Calculated properties

* HF + CF₃COOH (T = 250 °C, p = 10000 Pa): PBE-D3 (remark: the pressure is the additive's, beside 1,000 Pa of HF) helper saddle energy (nitride) -0.64 eV, fractional contribution of the additive to the nitride etch rate 0.93, oxide TS energy (with additive) 0.03 eV, log10 of the nitride removal rate by etching (nm/min) 0.63, log (base 10) of the selectivity factor for nitride 4.09
* HF + O=C(O)C(F)(F)C(F)(F)F (265 °C, 3000 Pa): B3LYP-D3(BJ) (remark: the pressure is the additive's, beside 1,000 Pa of HF) helper saddle energy (nitride) -0.48 eV, oxide TS energy (with additive) 0.25 eV